Simulation summary

gaseous TiPh(OMe)3⁻, doublet, anion of: trimethoxo(phenyl)titanium / ωB97X-D3(BJ) / Hirshfeld charge on the Ti atom 0.48 e / Hirshfeld charge on the phenyl ligand -0.46 e / least positive Hirshfeld charge on one methoxo ligand -0.37 e / most positive Hirshfeld charge on one methoxo ligand -0.33 e / Hirshfeld spin population on the Ti atom 0.86 / Hirshfeld spin population on the phenyl ligand 0.07